compound; symmetry; functional; volume [Å³/atom]
cesium manganese oxide Cs15Mn2O3; P-6; r²SCAN; 100.2